Computed values

Compound & Symmetry & Functional & m$_e$* [m_e] \\
\hline
triclinic Ag$_9$AlS$_6$ & P1 & r2SCAN & 0.15 \\
tetragonal PrErCu$_2$O$_2$S$_2$ & P4mm & r2SCAN & 0.38 \\
Ag6AtCl5 & C2/m & r2SCAN & 0.24 \\
orthorhombic cesium guanidinate (CH$_4$CsN$_3$) & Pnma & r2SCAN+rVV10 & 1.30 \\
trigonal Cs$_2$LuScS$_4$ & P$\bar{3}$m1 & r2SCAN+rVV10 & 0.65 \\
orthorhombic SrTbCuTe$_3$ & Cmcm & r2SCAN+rVV10 & 0.53 \\
Li2CoMn(PO4)2 & P21/m & r2SCAN+U & 37.00 \\
monoclinic MgPaBr$_6$ & C2/m & r2SCAN+rVV10 & 9.10 \\